* near-interface O vacancy in a-SiO2/β-Ga2O3(-201), 5.8 Å into the amorphous SiO2 from interface 2, at a site bonded to 2 Si: HISS (remark: one site in one model; a metastable level in HSE06; not converged with the cell's size; the same calculation in HSE06 missed its lab check) thermodynamic transition level ε(+2/+1) relative to the β-Ga2O3 VBM 4.23 eV, thermodynamic transition level ε(+1/0) relative to the β-Ga2O3 VBM 2.73 eV